Calculated properties

- beta-cristobalite SiO2 (Fd-3m, cubic), -1% biaxial strain in the (110) plane: HSE computed E_gap 7.11 eV [measured: unstrained SiO2 (amorphous, fused silica): band gap = 9.0 eV (298 K)]
- cubic perovskite MgCsF3, +3% uniaxial strain along [111]: r²SCAN harmonic average of the effective mass of holes over crystal directions 1.312 m0
- GeSi4C5 (R3m, rhombohedral): PET-OMat-S (machine-learned potential) (remark: without LO-TO splitting) highest optical phonon frequency at Γ 904 1/cm
- VWTa4C6 (P3m1, trigonal), -3.6% biaxial strain in the (0001) plane: GGA-PBE DOS within ~0.4 eV of E_F 0.369 states/eV per atom, strain energy E_s 54.91 meV/atom, mean biaxial stress (tension positive) -23.65 GPa